Relaxed structures from a DFT study of an O vacancy near the interface of amorphous SiO2 on monolayer MoS2

They can include metastable forms and reference structures, such as a clean host or a free molecule. Learned potentials proposed many of the starting structures, and made any amorphous part.

A periodic cell (H8Mo16O85S32Si41, charge +1, net moment 1 μB), relaxed in r2SCAN+rVV10:
182
Lattice="12.6898 0 0 0 10.9897 0 0 0 22.2049" pbc="T T T"
S 5.408 2.746 1.41
S 8.577 2.739 1.406
S 11.75 2.743 1.4
S 2.234 2.752 1.405
S 0.647 5.492 1.421
S 3.82 5.489 1.425
S 6.987 5.489 1.432
S 10.173 5.484 1.427
S 5.408 8.232 1.43
S 8.578 8.247 1.439
S 11.74 8.225 1.424
S 0.641 10.982 1.407
S 3.817 10.983 1.406
S 6.987 10.982 1.412
S 10.159 10.974 1.404
S 2.246 8.222 1.455
Mo 0.65 1.823 2.956
Mo 3.819 1.83 2.958
Mo 6.992 1.826 2.967
Mo 10.164 1.819 2.958
Mo 2.234 4.574 2.978
Mo 5.402 4.569 2.979
Mo 8.582 4.564 2.972
Mo 11.752 4.569 2.971
Mo 0.64 7.317 2.984
Mo 3.827 7.311 2.992
Mo 6.999 7.323 2.987
Mo 10.16 7.316 2.985
Mo 2.229 10.075 2.969
Mo 5.401 10.075 2.973
Mo 8.573 10.069 2.974
Mo 11.747 10.066 2.967
S 0.643 -0.001 4.523
S 3.804 0.01 4.512
S 6.99 0.002 4.527
S 2.233 2.736 4.519
S 5.403 2.733 4.527
S 8.584 2.731 4.525
S 11.755 2.732 4.495
S 0.641 5.483 4.539
S 3.819 5.478 4.543
S 6.996 5.48 4.533
S 10.158 5.472 4.529
S 2.231 8.243 4.537
S 5.41 8.241 4.535
S 8.578 8.241 4.546
S 11.745 8.242 4.536
S 10.154 10.979 4.512
H 5.173 9.508 6.54
H 12.019 6.432 6.739
O 11.255 1.111 7.038
O 5.124 10.251 7.153
H 11.089 0.218 7.362
O 11.49 3.705 7.43
O 11.331 6.403 7.415
H 10.491 8.243 7.6
O 0.99 2.148 7.686
O 10.018 9.059 7.827
Si 12.037 2.241 7.864
O 7.469 9.611 8.226
Si 11.193 5.04 8.302
Si 5.978 10.172 8.511
O 3.526 1.764 8.832
O 9.684 5.033 8.874
Si 8.787 8.929 8.872
Si 1.938 1.996 9.012
O 5.917 0.676 9.17
O 8.588 7.391 9.337
O 11.741 2.102 9.477
Si 1.222 4.879 9.454
O 12.288 5.061 9.524
O 5.652 3.288 9.602
O 5.306 9.126 9.555
Si 4.925 1.844 9.683
O 1.253 0.768 9.865
O 1.739 3.38 9.859
Si 8.746 5.888 9.88
O 7.253 5.284 9.982
O 9.075 9.769 10.216
O 4.547 5.539 10.322
Si 12.45 1.048 10.475
Si 5.878 4.62 10.494
O 1.865 5.841 10.59
O 11.48 10.749 10.608
O 3.443 7.841 10.866
Si 4.501 9.04 10.928
Si 3.332 6.265 11.084
O 3.622 10.359 11.235
Si 9.965 10.657 11.182
O 9.303 1.156 11.311
O 4.629 1.724 11.284
O 9.511 5.809 11.323
O 0.03 1.621 11.979
O 5.98 4.461 12.109
O 5.56 8.817 12.148
Si 3.937 0.613 12.224
O 9.752 3.428 12.517
Si 8.89 2.066 12.589
O 7.292 2.342 12.615
Si 10.075 5 12.591
O 0.91 10.194 12.586
O 3.324 5.979 12.708
O 9.94 10 12.678
O 2.57 1.226 12.837
O 11.707 5.226 12.856
Si 1.02 0.803 12.956
O 12.655 7.674 13.041
Si 6.281 3.413 13.284
O 4.908 0.04 13.399
Si 5.879 9.724 13.455
O 7.413 10.199 13.471
Si 0.848 8.934 13.564
O 2.333 8.275 13.743
Si 12.365 6.315 13.839
Si 8.947 10.553 13.848
O 9.185 1.173 13.916
O 4.87 2.818 13.871
O 9.371 5.627 13.902
Si 2.821 6.768 13.99
O 0.513 1.006 14.473
O 1.279 5.919 14.525
O 6.987 4.08 14.595
O 5.577 8.816 14.755
O 0.27 9.411 14.995
O 2.83 4.047 15.083
O 11.48 6.509 15.162
O 3.906 6.779 15.169
O 9.327 9.907 15.247
Si 4.083 3.024 15.271
Si 9.89 6.114 15.343
Si 0.295 10.896 15.646
O 3.501 1.628 15.819
Si 1.632 4.797 15.834
O 8.959 7.353 15.774
Si 4.759 8 15.873
Si 6.702 3.825 16.178
O 0.431 3.807 16.265
O 11.638 0.229 16.425
O 5.089 3.697 16.354
O 9.84 4.938 16.446
Si 9.063 8.843 16.406
O 3.727 9 16.619
O 1.552 10.985 16.647
O 7.39 2.434 16.663
O 5.79 7.439 16.997
Si 2.671 1.067 17.088
O 7.317 5.01 17.095
O 2.045 5.691 17.099
O 7.692 9.233 17.193
O 10.367 8.84 17.332
O 9.518 1.19 17.524
Si 8.829 4.924 17.725
Si 11.058 0.851 17.797
O 1.923 2.308 17.822
Si 0.501 3.116 17.789
Si 8.289 2.119 17.989
O 3.671 0.272 18.068
O 11.933 2.187 18.121
Si 6.555 8.435 18.057
Si 3.82 9.642 18.119
O 8.919 3.526 18.525
O 9.236 6.174 18.629
O 5.35 9.375 18.647
Si 1.891 5.413 18.736
O 12.56 8.582 18.694
O 0.675 4.323 18.842
Si 11.034 9.12 18.776
H 6.826 0.74 19.023
O 2.602 9.034 18.972
O 11.131 10.738 18.985
H 3.622 4.024 19.102
O 7.417 1.48 19.181
O 3.286 4.889 19.345
O 7.346 7.792 19.302
O 1.516 6.748 19.508
Si 1.239 8.34 19.538
Si 8.832 7.266 19.758
O 10.019 8.387 19.822
O 0.895 8.913 20.994
O 8.735 6.589 21.203
H 7.921 6.162 21.493
H 1.53 8.793 21.715

A periodic cell (H8Mo16O85S32Si41), relaxed in r2SCAN+rVV10:
182
Lattice="12.6898 0 0 0 10.9897 0 0 0 22.2049" pbc="T T T"
S 2.527 2.731 1.487
S 5.704 2.726 1.488
S 8.878 2.718 1.485
S 12.049 2.722 1.482
S 0.948 5.478 1.488
S 4.116 5.471 1.496
S 7.284 5.464 1.494
S 10.464 5.47 1.484
S 2.539 8.217 1.524
S 5.702 8.218 1.495
S 8.877 8.223 1.489
S 12.039 8.214 1.502
S 0.941 10.966 1.497
S 4.112 10.967 1.49
S 7.286 10.965 1.488
S 10.463 10.959 1.488
Mo 0.945 1.81 3.046
Mo 4.116 1.813 3.04
Mo 7.291 1.807 3.044
Mo 10.463 1.805 3.043
Mo 8.88 4.548 3.041
Mo 12.049 4.557 3.037
Mo 7.296 7.301 3.042
Mo 10.456 7.298 3.048
Mo 8.872 10.046 3.045
Mo 5.7 10.056 3.048
Mo 2.53 4.558 3.051
Mo 5.701 4.552 3.05
Mo 0.939 7.3 3.057
Mo 4.123 7.296 3.058
Mo 12.046 10.048 3.053
Mo 2.53 10.06 3.058
S 2.531 2.724 4.604
S 5.703 2.72 4.604
S 8.88 2.719 4.603
S 12.05 2.734 4.586
S 0.937 5.467 4.609
S 4.117 5.465 4.612
S 7.295 5.467 4.6
S 10.46 5.462 4.593
S 2.53 8.221 4.612
S 5.714 8.216 4.598
S 8.871 8.214 4.603
S 12.039 8.214 4.613
S 0.939 10.974 4.613
S 4.116 10.985 4.599
S 7.288 10.968 4.605
S 10.452 10.96 4.594
H 4.819 8.761 6.835
O 11.224 1.402 7.171
H 11.65 6.794 7.155
O 4.513 9.527 7.331
H 10.643 0.7 7.478
H 10.052 8.376 7.644
O 10.833 4.007 7.683
O 10.845 6.704 7.678
O 9.522 9.19 7.711
O 0.548 2.922 8.032
O 7.061 9.963 8.045
Si 11.619 2.658 8.102
Si 5.5 10.133 8.456
Si 10.702 5.351 8.588
O 5.042 0.678 8.676
Si 8.275 9.133 8.735
O 2.987 2.338 9.011
O 7.838 7.617 9.101
O 9.212 5.392 9.209
Si 1.429 2.512 9.344
O 5.466 3.114 9.513
O 6.492 5.441 9.507
Si 4.442 1.873 9.568
O 11.924 5.296 9.647
O 11.274 2.324 9.676
O 0.835 1.053 9.829
Si 7.907 6.17 9.79
O 5.387 9.335 9.852
O 8.658 9.826 10.142
Si 5.451 4.51 10.32
O 3.937 5.072 10.305
O 11.114 10.797 10.405
Si 12.034 1.137 10.492
O 1.112 3.613 10.526
O 1.57 6.166 10.475
Si 0.394 5.074 10.765
O 3.732 7.583 10.838
Si 9.619 10.714 11.048
O 9.023 1.241 11.126
O 4.331 1.512 11.142
Si 3.057 6.164 11.098
Si 4.493 8.947 11.118
O 8.02 6.119 11.409
O 3.383 10.093 11.396
O 5.808 4.386 11.906
O 10.489 5.948 11.862
O 12.323 1.48 12.054
O 9.049 3.681 12.145
Si 3.667 0.488 12.194
Si 9.075 5.305 12.318
O 6.912 2.136 12.426
Si 8.536 2.158 12.37
O 5.497 8.817 12.386
O 0.665 10.074 12.517
O 9.664 10.111 12.558
O 2.279 1.139 12.701
O 2.952 5.859 12.7
Si 11.904 6.074 12.653
O 12.44 7.618 12.691
Si 0.745 0.663 12.907
Si 6.024 3.313 13.09
O 4.71 0.106 13.383
Si 0.612 8.751 13.446
Si 5.756 9.867 13.597
O 7.27 10.398 13.632
O 9.044 1.375 13.719
O 2.121 8.173 13.686
O 4.636 2.816 13.767
Si 8.84 10.741 13.82
O 8.884 5.628 13.879
Si 2.694 6.7 14.063
O 11.485 5.797 14.222
O 6.896 3.913 14.329
O 0.355 0.864 14.452
Si 10.037 6.008 14.948
O 4.108 6.813 14.857
O 0.007 9.256 14.884
O 1.565 5.99 15.005
O 5.485 9.101 14.982
O 9.4 10.117 15.187
Si 4.098 2.873 15.3
O 2.84 3.85 15.343
O 9.603 7.497 15.413
Si 0.277 10.702 15.586
O 3.639 1.417 15.815
Si 4.788 7.915 15.823
Si 6.832 3.693 15.934
Si 1.805 4.815 16.1
O 10.038 4.996 16.209
Si 9.337 8.87 16.22
O 5.261 3.463 16.277
O 1.7 10.668 16.348
O 7.665 2.368 16.397
O 11.837 0.189 16.594
O 0.527 3.916 16.576
O 3.632 8.592 16.73
O 7.481 4.936 16.755
O 5.914 7.307 16.837
Si 2.7 0.784 16.968
O 7.897 8.981 16.99
O 10.543 8.94 17.274
Si 8.977 4.927 17.429
O 2.442 5.452 17.454
O 9.638 1.09 17.613
O 1.874 1.947 17.724
Si 8.436 2.134 17.819
Si 11.191 0.809 17.927
Si 0.642 2.991 17.932
Si 6.699 8.305 17.874
O 3.638 10.979 18.014
Si 3.873 9.379 18.129
O 11.985 2.179 18.291
O 9.088 3.555 18.274
O 9.298 6.178 18.372
O 5.481 9.242 18.469
O 0.001 8.498 18.735
H 6.847 0.904 18.842
Si 11.171 9.074 18.754
O 7.408 1.672 18.979
Si 2.117 5.234 19.046
O 1.051 3.996 19.138
O 2.766 8.781 19.144
O 11.265 10.67 19.097
O 7.438 7.722 19.192
H 3.994 4.165 19.647
Si 8.929 7.179 19.591
Si 1.327 8.172 19.631
O 1.479 6.563 19.678
O 10.12 8.286 19.72
O 3.471 4.936 19.878
O 8.868 6.448 21.023
O 0.973 8.808 21.07
H 8.07 5.983 21.288
H 1.655 8.765 21.752

A periodic cell (H8Mo16O85S32Si41, charge +2), relaxed in HSE06+D3(BJ):
182
Lattice="12.6898 0 0 0 10.9897 0 0 0 22.2049" pbc="T T T"
S 0.789 0.204 1.359
S 3.964 0.207 1.365
S 7.133 0.208 1.38
S 10.299 0.201 1.373
S 2.379 2.963 1.363
S 5.553 2.961 1.38
S 8.715 2.961 1.375
S 11.894 2.96 1.362
S 0.79 5.703 1.375
S 3.967 5.698 1.387
S 7.118 5.69 1.419
S 10.314 5.699 1.397
S 2.391 8.436 1.409
S 5.554 8.445 1.39
S 11.883 8.44 1.377
S 8.718 8.468 1.397
Mo 0.794 2.034 2.894
Mo 3.961 2.041 2.901
Mo 7.135 2.039 2.918
Mo 10.308 2.044 2.899
Mo 2.375 4.787 2.914
Mo 5.538 4.778 2.936
Mo 8.721 4.778 2.928
Mo 11.905 4.782 2.916
Mo 0.783 7.529 2.919
Mo 3.969 7.523 2.929
Mo 7.143 7.537 2.93
Mo 10.304 7.544 2.921
Mo 2.375 10.288 2.905
Mo 5.544 10.288 2.915
Mo 8.711 10.282 2.926
Mo 11.9 10.277 2.902
S 0.792 0.21 4.438
S 3.945 0.223 4.432
S 10.313 0.211 4.424
S 2.373 2.948 4.439
S 11.906 2.939 4.426
S 10.315 5.702 4.441
S 7.127 0.212 4.456
S 5.541 2.94 4.459
S 8.727 2.945 4.454
S 0.794 5.699 4.456
S 3.952 5.694 4.467
S 7.134 5.697 4.466
S 2.373 8.455 4.451
S 5.55 8.451 4.451
S 8.72 8.455 4.465
S 11.895 8.458 4.452
H 10.991 0.719 6.414
H 11.088 6.23 6.446
H 5.23 9.609 6.396
O 5.12 10.295 7.063
O 11.275 0.915 7.316
O 11.293 6.311 7.393
O 11.365 3.635 7.462
H 10.384 8.052 7.642
O 0.951 2.208 7.675
O 9.742 8.769 7.678
Si 11.992 2.202 7.889
Si 11.054 4.984 8.271
O 7.301 9.432 8.292
Si 5.849 10.101 8.472
O 3.488 1.78 8.827
Si 8.669 8.807 8.869
Si 1.902 1.918 8.956
O 9.619 4.977 8.976
O 5.824 0.578 9.2
O 5.012 9.08 9.416
O 11.792 2.145 9.525
O 12.249 5.078 9.456
O 8.523 7.332 9.543
Si 4.877 1.768 9.717
O 5.631 3.196 9.682
O 1.221 0.71 9.799
O 1.706 3.331 9.862
Si 0.977 4.697 9.947
Si 8.685 5.817 10.016
O 7.2 5.2 10.099
O 9.074 9.786 10.075
O 4.477 5.4 10.42
Si 12.437 0.994 10.465
Si 5.84 4.51 10.599
O 1.823 5.817 10.607
O 11.445 10.736 10.59
O 3.411 7.743 10.947
Si 4.417 8.992 10.885
Si 9.913 10.617 11.116
Si 3.324 6.188 11.185
O 9.244 1.104 11.314
O 4.518 1.631 11.296
O 3.516 10.266 11.275
O 9.481 5.676 11.432
O 0.078 1.551 11.957
O 5.6 8.825 11.986
O 5.926 4.359 12.207
Si 3.88 0.508 12.258
Si 8.872 1.961 12.639
O 9.772 3.302 12.602
O 9.88 9.887 12.571
O 0.835 10.092 12.629
O 7.288 2.286 12.712
Si 10.052 4.874 12.7
O 3.193 5.869 12.774
O 2.532 1.101 12.916
O 11.695 5.131 12.924
Si 0.977 0.697 12.991
O 12.576 7.574 13.14
Si 6.261 3.329 13.394
Si 5.872 9.622 13.375
O 4.901 10.927 13.378
O 7.398 10.082 13.468
Si 0.77 8.848 13.63
O 2.247 8.173 13.795
Si 8.945 10.401 13.798
O 9.187 1.015 13.916
Si 12.318 6.216 13.948
O 4.851 2.727 13.964
O 9.362 5.479 14.016
Si 2.732 6.676 14.073
O 0.419 0.929 14.477
O 1.231 5.828 14.618
O 5.52 8.626 14.589
O 6.953 4.007 14.696
O 0.201 9.351 15.046
O 9.384 9.692 15.143
O 2.804 3.979 15.151
O 3.846 6.695 15.21
O 11.447 6.363 15.271
Si 4.057 2.955 15.357
Si 9.861 5.969 15.465
Si 0.232 10.844 15.677
Si 4.756 7.929 15.816
O 3.461 1.573 15.905
Si 1.612 4.7 15.933
O 8.948 7.217 15.879
O 0.414 3.711 16.348
Si 6.667 3.744 16.28
O 5.055 3.632 16.435
Si 9.073 8.749 16.39
O 11.591 0.203 16.46
O 3.784 8.997 16.535
O 9.806 4.803 16.567
O 1.508 10.928 16.644
O 7.335 2.344 16.748
O 5.807 7.394 16.923
Si 2.618 0.985 17.149
O 7.685 9.2 17.108
O 7.292 4.914 17.202
O 2.025 5.587 17.195
O 10.356 8.797 17.336
O 9.466 1.093 17.591
Si 11.012 0.786 17.849
Si 8.794 4.796 17.848
O 1.862 2.195 17.914
Si 0.458 3.026 17.875
Si 6.569 8.388 17.986
O 3.611 0.166 18.11
Si 8.228 1.999 18.071
Si 3.827 9.548 18.072
O 11.87 2.126 18.188
O 8.853 3.394 18.634
O 5.36 9.304 18.595
O 12.56 8.512 18.689
Si 1.848 5.323 18.834
O 9.229 6.017 18.769
Si 11.038 9.049 18.777
O 0.638 4.23 18.925
O 2.626 8.838 18.859
O 11.129 10.659 19.013
H 6.745 0.615 19.068
O 7.356 1.331 19.242
O 7.382 7.745 19.208
H 3.523 3.908 19.328
O 3.231 4.808 19.467
Si 1.248 8.265 19.513
O 1.447 6.665 19.578
Si 8.823 7.218 19.774
O 10.035 8.304 19.814
O 0.992 8.951 20.935
O 8.648 6.689 21.268
H 7.858 6.207 21.526
H 1.655 8.859 21.63

A periodic cell (H8Mo16O85S32Si41, charge +1, net moment 1 μB), relaxed in HSE06+D3(BJ):
182
Lattice="12.6898 0 0 0 10.9897 0 0 0 22.2049" pbc="T T T"
S 0.612 0.173 1.414
S 3.787 0.178 1.415
S 6.956 0.177 1.417
S 10.13 0.167 1.411
S 2.202 2.933 1.417
S 5.376 2.928 1.422
S 8.547 2.924 1.417
S 11.72 2.926 1.413
S 0.616 5.673 1.433
S 3.788 5.668 1.436
S 6.955 5.664 1.448
S 10.145 5.665 1.44
S 5.377 8.412 1.436
S 8.55 8.425 1.44
S 11.711 8.406 1.431
S 2.216 8.405 1.465
Mo 0.618 2.004 2.947
Mo 10.133 2.001 2.948
Mo 3.788 2.01 2.951
Mo 6.963 2.008 2.956
Mo 5.37 4.749 2.973
Mo 8.554 4.746 2.966
Mo 2.203 4.755 2.97
Mo 11.722 4.752 2.966
Mo 0.609 7.5 2.973
Mo 3.796 7.492 2.979
Mo 6.971 7.504 2.971
Mo 10.131 7.499 2.973
Mo 8.543 10.249 2.956
Mo 11.717 10.247 2.954
Mo 2.201 10.257 2.957
Mo 5.371 10.257 2.958
S 0.615 0.177 4.489
S 3.776 0.19 4.484
S 6.963 0.181 4.491
S 10.121 0.168 4.476
S 2.201 2.915 4.491
S 5.373 2.913 4.5
S 8.554 2.912 4.496
S 11.722 2.913 4.468
S 0.611 5.667 4.51
S 3.787 5.66 4.514
S 6.967 5.664 4.504
S 10.131 5.66 4.505
S 2.201 8.426 4.504
S 5.381 8.42 4.495
S 8.547 8.424 4.508
S 11.714 8.424 4.504
H 5.191 9.598 6.453
H 12.201 6.427 6.876
O 11.342 1.178 6.962
O 5.153 10.318 7.091
H 11.177 0.281 7.256
O 11.573 3.739 7.479
O 11.514 6.415 7.548
H 10.467 8.105 7.645
O 1.058 2.175 7.698
O 9.931 8.898 7.78
Si 12.112 2.264 7.853
O 7.408 9.501 8.217
Si 11.299 5.042 8.394
Si 5.947 10.144 8.471
O 3.551 1.729 8.858
O 9.772 5.08 8.913
Si 8.739 8.854 8.866
Si 1.963 1.935 9.03
O 5.929 0.621 9.19
O 11.781 2.033 9.447
O 5.181 9.1 9.446
O 8.557 7.36 9.465
O 12.327 4.97 9.647
Si 4.944 1.79 9.711
O 5.672 3.23 9.653
O 1.256 0.649 9.779
Si 8.791 5.846 9.941
O 1.753 3.24 9.968
O 7.338 5.159 10.013
O 9.048 9.798 10.13
O 2.013 5.769 10.326
Si 12.472 0.942 10.416
O 4.675 5.541 10.364
Si 0.951 4.548 10.489
Si 5.947 4.556 10.536
O 11.469 10.678 10.562
O 3.462 7.789 10.896
Si 4.492 9.007 10.875
Si 3.379 6.208 11.027
Si 9.952 10.616 11.132
O 3.604 10.303 11.232
O 9.322 1.121 11.313
O 4.633 1.652 11.305
O 9.528 5.742 11.396
O 0.064 1.512 11.917
O 5.633 8.832 12.024
O 6.038 4.39 12.15
Si 3.935 0.538 12.229
Si 8.913 1.987 12.617
O 9.762 3.354 12.574
O 3.232 5.877 12.644
O 9.914 9.91 12.6
O 0.905 10.093 12.579
O 7.321 2.265 12.678
Si 10.065 4.924 12.664
Si 1.016 0.703 12.931
O 2.565 1.13 12.85
O 11.69 5.145 12.933
O 12.629 7.581 13.079
Si 6.317 3.347 13.33
Si 5.895 9.656 13.392
O 4.91 10.948 13.39
O 7.42 10.133 13.481
Si 0.836 8.844 13.567
O 2.309 8.171 13.736
Si 8.967 10.448 13.808
O 9.23 1.06 13.911
O 4.898 2.768 13.904
Si 12.358 6.235 13.901
O 9.371 5.534 13.983
Si 2.797 6.663 13.95
O 0.467 0.923 14.427
O 1.275 5.829 14.546
O 7.012 4.009 14.645
O 5.558 8.682 14.63
O 0.263 9.34 14.989
O 2.856 3.989 15.107
O 3.906 6.674 15.104
O 11.487 6.425 15.227
O 9.385 9.755 15.17
Si 4.113 2.974 15.3
Si 9.903 6.02 15.418
Si 0.295 10.831 15.619
O 3.534 1.58 15.842
O 8.972 7.252 15.848
Si 4.766 7.902 15.784
Si 1.652 4.722 15.857
Si 6.724 3.751 16.224
O 0.467 3.72 16.289
O 11.667 0.168 16.436
O 5.112 3.64 16.388
Si 9.072 8.774 16.384
O 9.867 4.856 16.529
O 3.752 8.91 16.536
O 1.581 10.922 16.573
O 7.394 2.351 16.699
O 5.815 7.36 16.897
Si 2.686 0.982 17.075
O 2.054 5.616 17.121
O 7.676 9.193 17.105
O 7.347 4.917 17.155
O 10.348 8.814 17.339
O 9.538 1.109 17.521
Si 11.077 0.781 17.805
O 1.929 2.192 17.84
Si 0.527 3.024 17.808
Si 8.85 4.818 17.801
O 3.67 0.151 18.036
Si 8.302 2.012 18.01
Si 6.564 8.357 17.964
Si 3.822 9.524 18.046
O 11.945 2.118 18.133
O 8.927 3.406 18.571
O 5.347 9.257 18.578
O 12.551 8.506 18.683
Si 1.899 5.343 18.756
O 9.259 6.027 18.751
Si 11.035 9.06 18.775
O 0.714 4.225 18.863
O 2.602 8.894 18.873
H 6.827 0.627 19.011
O 11.151 10.672 18.993
H 3.667 4.008 19.137
O 7.442 1.339 19.188
O 7.378 7.718 19.189
O 3.304 4.861 19.37
O 1.477 6.665 19.521
Si 1.24 8.262 19.506
Si 8.824 7.214 19.763
O 10.023 8.319 19.811
O 0.952 8.894 20.944
O 8.637 6.676 21.252
H 7.824 6.246 21.529
H 1.576 8.77 21.671

A periodic cell (H8Mo16O85S32Si41), relaxed in HSE06+D3(BJ):
182
Lattice="12.6898 0 0 0 10.9897 0 0 0 22.2049" pbc="T T T"
S 10.46 0.15 1.362
S 0.934 0.156 1.364
S 4.107 0.157 1.352
S 7.285 0.155 1.357
S 2.518 2.911 1.357
S 5.703 2.907 1.358
S 8.876 2.899 1.361
S 12.044 2.902 1.359
S 4.112 5.647 1.37
S 7.277 5.636 1.379
S 10.467 5.642 1.368
S 0.94 5.652 1.365
S 2.538 8.391 1.399
S 5.699 8.393 1.363
S 8.877 8.399 1.359
S 12.039 8.392 1.369
Mo 0.939 1.987 2.898
Mo 4.111 1.993 2.884
Mo 7.287 1.985 2.897
Mo 10.46 1.984 2.899
Mo 2.525 4.736 2.904
Mo 5.694 4.729 2.908
Mo 8.878 4.727 2.902
Mo 12.047 4.732 2.901
Mo 0.935 7.478 2.908
Mo 4.12 7.472 2.909
Mo 7.296 7.479 2.893
Mo 10.456 7.477 2.9
Mo 2.526 10.239 2.903
Mo 5.695 10.236 2.893
Mo 8.869 10.224 2.896
Mo 12.044 10.225 2.904
S 10.449 0.148 4.43
S 0.938 0.159 4.442
S 4.109 0.18 4.418
S 7.282 0.153 4.434
S 2.527 2.899 4.434
S 5.696 2.894 4.435
S 8.874 2.895 4.438
S 12.047 2.905 4.429
S 0.937 5.647 4.445
S 4.111 5.644 4.447
S 7.29 5.647 4.437
S 10.458 5.644 4.437
S 2.527 8.401 4.44
S 5.713 8.395 4.42
S 8.871 8.393 4.431
S 12.038 8.393 4.443
H 4.943 9.101 6.457
O 4.599 9.802 7.016
H 10.507 1.043 7.182
O 11.362 1.472 7.18
H 11.738 6.849 7.264
H 9.906 8.218 7.603
O 9.302 8.976 7.607
O 10.901 6.721 7.713
O 10.877 4.04 7.794
O 0.619 2.961 8.1
Si 11.695 2.699 8.165
O 6.974 9.911 8.22
Si 5.379 10.093 8.39
Si 10.763 5.402 8.667
O 5.006 0.607 8.836
Si 8.216 9.053 8.788
O 3.043 2.372 9.12
O 9.279 5.469 9.291
O 7.74 7.594 9.299
Si 1.483 2.545 9.418
O 4.895 9.032 9.506
O 6.571 5.324 9.642
Si 4.457 1.832 9.705
O 11.352 2.321 9.729
O 5.517 3.038 9.673
O 12.014 5.386 9.692
O 0.909 1.076 9.878
Si 7.935 6.136 9.919
O 8.799 9.788 10.092
O 11.197 10.795 10.443
Si 12.112 1.13 10.539
Si 5.519 4.434 10.477
O 4.022 5.038 10.471
O 1.143 3.646 10.589
O 1.684 6.182 10.569
Si 0.467 5.123 10.82
Si 4.507 8.907 11.047
Si 9.693 10.678 11.047
O 9.052 1.184 11.152
O 4.329 1.461 11.269
Si 3.122 6.08 11.301
O 3.887 7.473 11.326
O 3.411 10.029 11.444
O 8.065 6.058 11.531
O 10.533 5.852 11.925
O 5.827 9.116 11.972
O 12.409 1.421 12.109
O 5.867 4.302 12.063
O 9.092 3.609 12.19
Si 3.702 0.389 12.29
Si 8.599 2.086 12.417
Si 9.127 5.222 12.402
O 6.981 2.056 12.535
O 9.718 10.046 12.542
O 0.714 9.993 12.627
Si 11.942 6.032 12.701
O 2.331 1.029 12.836
O 12.393 7.597 12.794
O 2.844 5.656 12.853
Si 0.787 0.585 12.994
Si 6.098 3.216 13.231
Si 5.913 9.81 13.436
O 4.761 10.96 13.453
Si 0.62 8.677 13.558
O 9.177 1.311 13.739
O 7.372 10.403 13.705
O 2.082 8.009 13.808
Si 8.954 10.682 13.832
O 4.718 2.721 13.921
O 8.959 5.518 13.966
Si 2.653 6.543 14.199
O 11.561 5.679 14.26
O 0.365 0.807 14.524
O 6.985 3.79 14.467
O 5.654 8.711 14.573
O 4.092 6.644 14.935
Si 10.13 5.904 15.008
O 0.05 9.212 14.995
O 1.57 5.869 15.208
O 9.537 10.021 15.168
Si 4.179 2.794 15.451
O 2.929 3.778 15.51
O 9.726 7.403 15.45
Si 4.915 7.815 15.674
Si 0.307 10.666 15.675
O 3.698 1.351 15.97
Si 6.922 3.577 16.069
Si 9.433 8.792 16.212
Si 1.866 4.698 16.283
O 10.136 4.9 16.27
O 5.355 3.364 16.418
O 7.747 2.253 16.547
O 3.876 8.741 16.496
O 1.717 10.653 16.455
O 11.861 0.16 16.67
O 6.004 7.244 16.744
O 0.604 3.78 16.753
O 7.587 4.822 16.869
O 7.965 8.917 16.918
Si 2.75 0.714 17.106
O 10.587 8.877 17.315
Si 9.097 4.816 17.503
O 2.494 5.327 17.642
O 9.696 0.963 17.808
Si 6.787 8.218 17.802
O 1.962 1.858 17.925
Si 8.525 2.045 17.966
Si 3.984 9.275 18.02
Si 11.263 0.702 18.053
Si 0.711 2.878 18.118
O 3.678 10.86 18.12
O 9.227 3.455 18.356
O 9.436 6.058 18.444
O 5.57 9.126 18.428
O 12.06 2.054 18.46
O 0.066 8.321 18.698
Si 11.259 8.945 18.775
O 2.86 8.487 18.871
H 6.93 0.887 19.052
O 7.494 1.655 19.148
O 7.54 7.63 19.104
Si 2.156 5.127 19.229
O 11.4 10.521 19.169
O 1.087 3.895 19.322
Si 1.434 8.068 19.55
Si 9.002 7.097 19.598
O 1.529 6.477 19.831
O 10.207 8.178 19.751
H 3.968 4.006 19.917
O 3.494 4.82 20.082
O 1.206 8.935 20.885
O 8.845 6.416 21.042
H 8.009 6.022 21.297
H 1.866 8.872 21.583
